In the lab, CsI (Pm-3m) shows a band gap of 6.2 eV. GGA-PBE gives B1 CsI a computed E_gap of 4.0 eV.